Calculated properties

amorphous In-Ga-Zn oxide (In:Ga:Zn = 2:1:2), In atom (bonded to 5 O; 3.57 Å from the defect) at interstitial H (charge -1; as a hydroxyl; nearest metals In at 2.7 Å, Zn at 2.7 Å, Zn at 2.7 Å, Ga at 2.9 Å and Zn at 3.0 Å); LAK on r2SCAN geometries (remark: such values missed their lab check, which had only other elements; a learned potential made the glass; metals trap two of the electrons, and in HSE06 such forms are almost never as stable as charge +1; includes a lasting rearrangement of the glass); quadrupole coupling C_Q of ¹¹⁵In: 101 MHz
amorphous In-Ga-Zn-O (In:Ga:Zn = 3:1:1), In atom (bonded to 6 O; 3.77 Å from the defect) at interstitial H (charge -1; as H on metal; nearest metals Zn at 1.7 Å, In at 1.8 Å, Zn at 2.8 Å, Ga at 3.1 Å and In at 3.2 Å); HSE06 on r2SCAN geometries (remark: such values missed their lab check, which had only other elements; a learned potential made the glass; usually not the lowest form at this charge); quadrupole coupling C_Q of ¹¹⁵In: -131 MHz
amorphous In2O3, In atom (bonded to 5 O; to 6 O without the defect; 3.89 Å from the defect) at interstitial H (charge -1; as a hydroxyl; nearest metals In at 2.5 Å, In at 2.6 Å, In at 2.6 Å, In at 2.7 Å and In at 3.0 Å); LAK on r2SCAN geometries (remark: such values missed their lab check, which had only other elements; a learned potential made the glass; it may ionize in a larger cell; metals trap two of the electrons, and in HSE06 such forms are almost never as stable as charge +1; includes a lasting rearrangement of the glass); quadrupole coupling C_Q of ¹¹⁵In: 192 MHz
amorphous In-Ga-Zn-O (In:Ga:Zn = 5:1:6), In atom (bonded to 5 O and 1 H; to 5 O without the defect; 2.27 Å from the defect) at interstitial H (charge -1; as H on metal; nearest metals Zn at 1.7 Å, Zn at 1.9 Å, In at 2.3 Å, Zn at 2.5 Å and Zn at 3.1 Å); HSE06 on r2SCAN geometries (remark: such values missed their lab check, which had only other elements; a learned potential made the glass; usually not the lowest form at this charge; includes a lasting rearrangement of the glass); quadrupole coupling C_Q of ¹¹⁵In: 284 MHz